At the PBE level, Tm4Nb2O11 (space group P1) (remark: 4f moments left out) shows a net magnetization of 0.00 Bohr magnetons per atom.
According to rev-vdW-DF2, monoclinic TlPaOBr$_{4}$ (space group C2/m) has a net magnetization of 0.00 Bohr magnetons per atom.
According to r2SCAN+rVV10, rhombohedral Rb$_{3}$Mo$_{2}$I$_{9}$ (space group R3m) has a net magnetization of 0.00 Bohr magnetons per atom.
At the r2SCAN+rVV10 level, hexagonal chromic arsenite (CrAsO$_{3}$) (space group P6$_{3}$22) shows a net magnetization of 0.00 Bohr magnetons per atom.
At the HSEsol level, cubic sodium tetraselenophosphate (Na$_{3}$PSe$_{4}$) (space group P-43m) shows a net magnetization of 0.00 Bohr magnetons per atom.
According to PBE, tetragonal RuRh$_{2}$Pd$_{5}$ (space group P4/mmm) has a net magnetization of 0.00 Bohr magnetons per atom.
According to PBE, orthorhombic Zr$_{6}$Os$_{7}$Si$_{5}$ (space group Pmm2) has a net magnetization of 0.00 Bohr magnetons per atom.
According to rev-vdW-DF2, tetragonal platinum monoxide (PtO) (space group P4$_{2}$/mmc) has a net magnetization of 0.00 Bohr magnetons per atom.